{"compound": "Pr5As2O10Cl", "space_group": "C2/m", "method": "r²SCAN", "nearest neighbours (As–O) [Å]": 1.76, "nearest neighbours (Pr–O) [Å]": 2.32, "nearest neighbours (O–Cl) [Å]": 3.29}
{"compound": "Li2CaSiO4", "space_group": "I-42m", "method": "r²SCAN", "nearest neighbours (Si–O) [Å]": 1.64, "nearest neighbours (Li–O) [Å]": 1.95, "nearest neighbours (Ca–O) [Å]": 2.39}
{"compound": "Cu4TiSe4", "space_group": "I-42m", "method": "r²SCAN", "nearest neighbours (Cu–Se) [Å]": 2.41, "nearest neighbours (Ti–Se) [Å]": 2.43}
{"compound": "ThGeS", "space_group": "I4/mmm", "method": "r²SCAN", "nearest neighbours (Ge–Ge) [Å]": 2.80, "nearest neighbours (Th–S) [Å]": 2.93}
{"compound": "pyrochlore Y2Pt2O7", "method": "r²SCAN", "nearest neighbours (Pt–O) [Å]": 2.02, "nearest neighbours (Y–O) [Å]": 2.21}
{"compound": "La6IrO12", "space_group": "R-3", "method": "r²SCAN", "nearest neighbours (Ir–O) [Å]": 1.96, "nearest neighbours (La–O) [Å]": 2.33}
{"compound": "MnGaAlSe4", "space_group": "I-4", "method": "r2SCAN+rVV10", "nearest neighbours (Al–Se) [Å]": 2.40, "nearest neighbours (Ga–Se) [Å]": 2.41, "nearest neighbours (Mn–Se) [Å]": 2.54}
{"compound": "Ca6PdO8", "space_group": "Fm-3m", "method": "r²SCAN", "nearest neighbours (Pd–O) [Å]": 2.07, "nearest neighbours (Ca–O) [Å]": 2.36}
{"compound": "Zr4NbC5", "space_group": "I4/mmm", "method": "r²SCAN", "nearest neighbours (Nb–C) [Å]": 2.24, "nearest neighbours (Zr–C) [Å]": 2.29}
{"compound": "Cd2Os2O7", "space_group": "Fd-3m", "method": "r²SCAN", "nearest neighbours (Os–O) [Å]": 1.94, "nearest neighbours (Cd–O) [Å]": 2.21}
{"compound": "AgMgF3", "space_group": "R-3c", "method": "r²SCAN", "nearest neighbours (Mg–F) [Å]": 1.98, "nearest neighbours (Ag–F) [Å]": 2.43}
{"compound": "Z-phase CrNbN", "method": "r²SCAN", "nearest neighbours (Cr–N) [Å]": 2.03, "nearest neighbours (Nb–N) [Å]": 2.16}
{"compound": "Sr3GdRhO6", "space_group": "R-3c", "method": "r²SCAN", "nearest neighbours (Rh–O) [Å]": 2.09, "nearest neighbours (Gd–O) [Å]": 2.31, "nearest neighbours (Sr–O) [Å]": 2.54}
{"compound": "LiNiO2", "space_group": "C2/m", "method": "r2SCAN+U", "nearest neighbours (Ni–O) [Å]": 1.89, "nearest neighbours (Li–O) [Å]": 2.09}
{"compound": "Sr3IrO6", "space_group": "R-3", "method": "r²SCAN", "nearest neighbours (Ir–O) [Å]": 1.94, "nearest neighbours (Sr–O) [Å]": 2.45}
{"compound": "PdGeF6", "space_group": "R-3", "method": "r²SCAN", "nearest neighbours (Ge–F) [Å]": 1.80, "nearest neighbours (Pd–F) [Å]": 2.18}
{"compound": "Ag2InBSe4", "space_group": "I-4", "method": "r²SCAN", "nearest neighbours (B–Se) [Å]": 2.08, "nearest neighbours (In–Se) [Å]": 2.61, "nearest neighbours (Ag–Se) [Å]": 2.62}
{"compound": "CaNi2O4", "space_group": "P2/c", "method": "r2SCAN+U", "nearest neighbours (Ni–O) [Å]": 1.87, "nearest neighbours (Ca–O) [Å]": 2.29}
{"compound": "TeSe2O6", "space_group": "P21/c", "method": "r²SCAN", "nearest neighbours (Se–O) [Å]": 1.71, "nearest neighbours (Te–O) [Å]": 2.15}
{"compound": "Cs2AgCl3", "space_group": "Pnma", "method": "r2SCAN+rVV10", "nearest neighbours (Ag–Cl) [Å]": 2.57, "nearest neighbours (Cs–Cl) [Å]": 3.44}
{"compound": "Ca2AlSbO6", "space_group": "P21/c", "method": "r²SCAN", "nearest neighbours (Al–O) [Å]": 1.92, "nearest neighbours (Sb–O) [Å]": 1.98, "nearest neighbours (Ca–O) [Å]": 2.34}
{"compound": "alpha-BaAlF5", "method": "r²SCAN", "nearest neighbours (Al–F) [Å]": 1.77, "nearest neighbours (Ba–F) [Å]": 2.64}
{"compound": "La2TeO6", "space_group": "P212121", "method": "r²SCAN", "nearest neighbours (Te–O) [Å]": 1.91, "nearest neighbours (La–O) [Å]": 2.38}
{"compound": "Sr2Bi2O2S3", "space_group": "C2/m", "method": "r²SCAN", "nearest neighbours (Bi–O) [Å]": 2.07, "nearest neighbours (Sr–O) [Å]": 2.45, "nearest neighbours (Bi–S) [Å]": 2.78}